compound, system, theory, result
[Ce(C4H4O6)(OH)(H2O)5](aq), "distorted pentagonal bipyramidal, doublet, ligand bound by 1 carboxyl O, protonated at alcohol O ×2; ligand, in any protonation state: L-tartrate", B3LYP-D4/C-PCM with no outer waters, O-H bond distance (most positive H) 0.970 angstrom; E_ZPE 581.9 kJ/mol; ligancy of Ce 7
[Cu(C5H7O2)2(H2O)2](aq), "octahedral, doublet, ligand bound by 4 carbonyl O; ligand, in any protonation state: acetylacetonate", B3LYP-D4/C-PCM with no outer waters, O-H bond distance (most positive H) 0.970 angstrom; E_ZPE 707.1 kJ/mol; ligancy of Cu 6
aqueous [Au(NH2OH)2]⁺, "linear, singlet, ligand bound by 2 amine N, protonated at O on N ×2; ligand, in any protonation state: hydroxylamine", B3LYP-D4/C-PCM with no outer waters, O-H bond distance (most positive H) 0.973 angstrom; E_ZPE 228.0 kJ/mol; ligancy of Au 2
[Ag(C2HO4)(H2O)2](aq), "distorted T-shaped, singlet, ligand bound by 1 carboxyl O, protonated at carboxyl O; ligand, in any protonation state: oxalate", B3LYP-D4/C-PCM with no outer waters, O-H bond distance (most positive H) 0.971 angstrom; E_ZPE 223.7 kJ/mol; ligancy of Ag 3
[La(C4H3O6)(H2O)6](aq), "tricapped trigonal prismatic, singlet, ligand bound by 1 alcohol O, 1 alcohol OH and 1 carboxyl O, protonated at coordinated alcohol O; ligand, in any protonation state: L-tartrate", B3LYP-D4/C-PCM with no outer waters, O-H bond distance (most positive H) 0.970 angstrom; E_ZPE 577.1 kJ/mol; ligancy of La 9
aqueous [Co(C2O4)(OH)(H2O)3], "octahedral, singlet, ligand bound by 2 carboxyl O; ligand, in any protonation state: oxalate", B3LYP-D4/C-PCM with no outer waters, O-H bond distance (most positive H) 0.974 angstrom; E_ZPE 309.3 kJ/mol; ligancy of Co 6
aqueous [Fe(C10H12N2O8)(OH)]²⁻, "distorted pentagonal bipyramidal, sextet, ligand bound by 2 amine N and 4 carboxyl O; ligand, in any protonation state: ethylenediaminetetraacetate", B3LYP-D4/C-PCM with no outer waters, O-H bond distance (most positive H) 0.968 angstrom; E_ZPE 659.7 kJ/mol; ligancy of Fe 7
[NbO(C10H13N2O8)(H2O)](aq), "distorted pentagonal bipyramidal, singlet, ligand bound by 2 amine N and 3 carboxyl O, protonated at carboxyl O; ligand, in any protonation state: ethylenediaminetetraacetate", B3LYP-D4/C-PCM with no outer waters, O-H bond distance (most positive H) 0.973 angstrom; E_ZPE 737.7 kJ/mol; ligancy of Nb 7